formula; space group; case; method; calculated min. direct gap [eV]
delafossite AgTaN2; -; +0.5% biaxial strain in the (11-20) plane; PBEsol; 1.205
ordered CuIn0.5Ga0.5O2; P-3m1; -2.4% uniaxial strain along [1-100]; HSE06; 3.012